Computed values

MoCoRhCu (I-4m2) / r2SCAN-L (remark: doubtful: it includes the strain energy of another functional's geometry) / energy of mixing from MoRh2Cu and MoCo2Cu in the I4/mmm structure 20.67 meV/atom